- As(0001)/AgI(110): r2SCAN+rVV10 shortest distance across 2.59 Å, interface dipole -0.753 eV
- ErMg(100)/LaCuO2(01-12): r2SCAN+rVV10 shortest distance across 2.10 Å, interface dipole 1.06 eV
- Pm-3m AuZn(110) on I4/mmm La2O2Te(103): r2SCAN+rVV10 shortest distance across 2.03 Å, interface dipole 1.63 eV
- TaAs(103)/CaF2(111): r2SCAN+rVV10 shortest distance across 2.07 Å, interface dipole 1.35 eV
- Pd(111)/cubic CdSe(110), coincidence cell 3: r2SCAN+rVV10 shortest distance across 2.39 Å, interface dipole 0.723 eV
- Ir(100)/Ba2SnO4(001): r2SCAN+rVV10 shortest distance across 1.93 Å, interface dipole 3.90 eV
- TiSe(10-10)/K3AuO(110): r2SCAN+rVV10 shortest distance across 3.13 Å, interface dipole 2.19 eV
- TaP(001)/trigonal SiO2(01-11): r2SCAN+rVV10 shortest distance across 2.20 Å, interface dipole 0.801 eV
- CoSi(100)/InP(100), coincidence cell 2: r2SCAN+rVV10 shortest distance across 2.21 Å, interface dipole -0.861 eV
- TbAs(100)/GaAs(110): r2SCAN+rVV10 shortest distance across 2.49 Å, interface dipole -0.626 eV
- AuSn(0001)/Ag(111), coincidence cell 3: r2SCAN+rVV10 shortest distance across 2.68 Å
- LaSe(100)/Ba2ZrO4(001): r2SCAN+rVV10 shortest distance across 2.56 Å, interface dipole 2.13 eV
- Zr(10-10)/Ag2BaSnS4(010): r2SCAN+rVV10 shortest distance across 2.47 Å, interface dipole -0.836 eV
- ZrN(100)/AgCd2GaS4(100): r2SCAN+rVV10 shortest distance across 2.68 Å, interface dipole -2.31 eV
- HfGe2(010)/Sr2TiO4(001): r2SCAN+rVV10 shortest distance across 2.03 Å, interface dipole 2.60 eV
- Ti3InN(100)/rhombohedral CuAlO2(01-12): r2SCAN+rVV10 shortest distance across 2.04 Å, interface dipole 0.0650 eV
- Fm-3m Ag(111) on P212121 As2O5(101): r2SCAN+rVV10 shortest distance across 2.26 Å, interface dipole -1.24 eV
- K(100)/orthorhombic BaTiO3(100): r2SCAN+rVV10 shortest distance across 2.62 Å, interface dipole -1.99 eV
- ZrNi3(0001)/PbSe(111): r2SCAN+rVV10 shortest distance across 2.29 Å, interface dipole 1.33 eV
- Pnnm PtGe2(110) on Pa-3 PtAs2(110): r2SCAN+rVV10 shortest distance across 2.34 Å, interface dipole -0.331 eV
- Li(110)/AlInP2(100) [zincblende (110)]: r2SCAN+rVV10 shortest distance across 2.34 Å, interface dipole -0.904 eV
- Cmmm Ta5B6(010) on Fm-3m HfN(100): r2SCAN+rVV10 shortest distance across 2.23 Å
- P21212 Pd7Se4(010) on P21/m ZrS3(001): r2SCAN+rVV10 shortest distance across 2.34 Å, interface dipole -0.169 eV
- cubic C(110)/cubic ZrO2(111): r2SCAN+rVV10 shortest distance across 1.41 Å